Calculated properties

HSE06 predicts that nitrogen on the oxygen site near the interface of a-Al<sub>2</sub>O<sub>3</sub> on a-InGa<sub>3</sub>Zn<sub>2</sub>O<sub>8</sub> (0.7 Å from interface 1 in a-Al<sub>2</sub>O<sub>3</sub>, coordinated by 3 Al) (remark: one site in one model; this method missed its lab check; includes rebonding) has a vertical charge transition level above the VBM of amorphous InGa<sub>3</sub>Zn<sub>2</sub>O<sub>8</sub> (charge 0 → -1) of 3.71 eV, an ionic relaxation energy in charge state -1 after a vertical transition from charge state 0 of 1.58 eV, a vertical charge transition level above the VBM of amorphous InGa<sub>3</sub>Zn<sub>2</sub>O<sub>8</sub> (charge -1 → 0) of 0.32 eV, an ionic relaxation energy in charge state 0 after a vertical transition from charge state -1 of 1.81 eV and a ΔQ between the relaxed geometries of charge states 0 and -1 of 5.1 amu^½ Å.